| compound | symmetry | case | theory | remark | result | lab value |
|---|---|---|---|---|---|---|
| Li2MgCdN2 | R3m | - | HSEsol | - | computed lowest direct bandgap 1.453 eV; harmonic average of the effective mass of holes over crystal directions 0.556 m0 | - |
| AgCdGaSeTe2 | Cc | +1.5% (100) biaxial strain | DFT (r2SCAN) | - | computed lowest direct bandgap 0.476 eV | - |
| thoreaulite (O6SnTa2) | - | -1% [010] uniaxial strain | DFT (r2SCAN) | - | strain energy 0.624 meV per atom; uniaxial normal stress (compression negative) -1.522 GPa | - |
| GeO3Ti | P4mm | - | OFR2 | doubtful | CBM effective mass 1.23 m0 | - |
| Lu4ZrAg5 | P4/mmm | +1.8% shear strain between [001] and [110] | hybrid DFT (HSE06) | - | computed VBM–CBM gap 0.00 eV | - |
| Y4SnGeSe2 | P2/m | - | vdW-DF3-opt2 | - | heat of formation -1.41 eV/atom | - |
| AlRe2V3 | P4/mmm | in the V3Ta2Al lattice | SOGGA | - | net magnetic moment μ 0.13 μB/atom | - |
| Hf3O8Zr | P-4m2 | -2% (001) biaxial strain | DFT (r2SCAN) | - | a 3.500 Å; cell parameter along the c axis 10.47 Å; volumetric mass density 9.767 g/cc; average nearest-neighbour interatomic distance 2.037 Å; shortest Zr nearest-neighbour distance 2.047 Å; largest Zr–ligand distance in the first coordination shell 2.047 Å | - |
| CdSe4Zn3 | I-42m | - | hybrid DFT (HSE06) | - | atomic volume 24.5 A^3/atom | - |
| PuCd3 | Pm-3m | - | PET-OMat-S (machine-learned potential) | not the ground state | G_VRH 11.48 GPa; Young's modulus E in the Hill approximation 31.30 GPa; ω_max(Γ) of the simulation cell 105.3 cm^-1; ν_VRH 0.363 | - |
| AgLiO4Sr2 | P4/mmm | - | SevenNet-l3i5 (machine-learned potential) | - | bulk modulus B0 75 GPa | - |
| Bi2O8PtZn | P2/m | - | PET-OMat-S (machine-learned potential) | - | atomic volume 13.0 A^3/atom | - |
| AgAl2Ba2O6 | C2/m | - | DFT (r2SCAN) | - | reflectivity R(λ = 589 nm) 10.84 %; n at 589 nm 1.977; k (589 nm) 0.082; n at 193 nm 2.058; k (193 nm) 0.537 | - |
| Ge2V | P6222 | (11-20) in-plane biaxial strain of +3.6%, no out-of-plane cell relaxation | DFT (r2SCAN) | - | density of electronic states g(E) within roughly 0.2 eV on either side of the Fermi level 0.643 states/eV per atom; strain energy 40.27 meV per atom; mean biaxial stress (tension positive) 11.54 GPa | - |
| Co2MnZn3 | Cmmm | - | BEEF-vdW | - | computed VBM–CBM gap 0.00 eV | - |
| Co3Pt | I4/mmm | - | optB86b-vdW | - | density of electronic states g(E) within roughly 0.2 eV on either side of the Fermi level 1.163 states/eV per atom; spin polarization ratio near the Fermi energy -66.02 %; highest spin moment of any atom 1.714 Bohr magnetons | - |
| Ga5Al3N8 | Amm2 | - | PET-OMAD-S (machine-learned potential) | - | heat of formation -0.93 eV/atom | - |
| Hf2Te6V | C2/m | - | AM05 | doubtful: the run may have ended in a false, metastable or unconverged electronic or spin state | net magnetic moment μ 0.00 μB/atom | - |
| BeZnHg3Te5 | Pm | -2% biaxial strain in the (001) plane | GW (G0W0 from r2SCAN) | - | computed lowest direct bandgap 0.704 eV | - |
| YCuAl4Ge2 | R-3m | - | vdW-DF | - | density of electronic states g(E) within roughly 0.2 eV on either side of the Fermi level 0.185 states/eV per atom | - |
| AlIn2O6Ti | R3 | -1% (0001) biaxial strain | r2SCAN-L | - | density of electronic states g(E) within roughly 0.2 eV on either side of the Fermi level 0.455 states/eV per atom; spin polarization ratio near the Fermi energy 94.62 %; highest spin moment of any atom 0.780 Bohr magnetons | - |
| CoNi4 | Immm | on the lattice of RuNi4 | DFT (PBEsol) | - | density of electronic states g(E) within roughly 0.2 eV on either side of the Fermi level 1.414 states/eV per atom; spin polarization ratio near the Fermi energy -76.29 %; highest spin moment of any atom 1.761 Bohr magnetons | - |
| Ca2ClFeO3 | P4/nmm | -2% (001) biaxial strain | DFT (r2SCAN) | - | a 3.759 Å; cell parameter along the c axis 14.08 Å; volumetric mass density 3.663 g/cc; average nearest-neighbour interatomic distance 2.171 Å; shortest O nearest-neighbour distance 1.896 Å; largest O–ligand distance in the first coordination shell 1.911 Å | unstrained Ca2ClFeO3 (P4/nmm): a = 3.839, c = 13.673 Å |
| TiSn3O8 | Immm | -2% biaxial strain in the (001) plane | DFT (r2SCAN) | - | CBM effective mass 1.32 m0 | - |
| CdSb4Te7 | P-3m1 | - | rev-vdW-DF2 | - | atomic volume 31.9 A^3/atom | - |
| B2Mn4TaTi | Amm2 | +1.6% [100] uniaxial strain | DFT (PBEsol) | - | net magnetic moment μ 0.14 μB/atom | - |
| CdGaSSb | R3m | +3% (11-20) biaxial strain | DFT (PBEsol) | - | computed VBM–CBM gap 0.00 eV | - |
| GeHf2O8Si | I-4 | - | SevenNet-0 (machine-learned potential) | without LO-TO splitting | highest-frequency Γ mode without LO–TO splitting 804 cm^-1 | - |
| ScBiS | P4/nmm | - | PET-OMat-S (machine-learned potential) | without LO-TO splitting | highest-frequency Γ mode without LO–TO splitting 298 cm^-1 | - |
| Sr2Ga2O5 | Immm | - | hybrid DFT (HSE06) | - | computed lowest direct bandgap 3.743 eV | - |
| Cu7Cd | Fm-3m | - | PET-OMAD-S (machine-learned potential) | - | atomic volume 12.4 A^3/atom | - |
| AgRh7 | Fm-3m | +1.2% (001) biaxial strain | DFT (r2SCAN) | - | atomic volume 14.3 A^3/atom | - |